Simulation summary

1. h-BN (space group P63/mmc), B on N's site next to Mg on B's site, at the measured lattice, charge -1, atom: Mg with 3 N at 1.93 to 2.24 Å and 1 B at 2.31 Å, part of the defect: PBEsol ΔSCF on r2SCAN geometries (remark: such values missed their lab check, which had only other elements; the frozen core may make Mg's shifts 10 to 20% too large; less sure, as charge may have moved towards the hole) Mg 2p core-level shift with respect to Mg_B in the -1 charge state 1.39 eV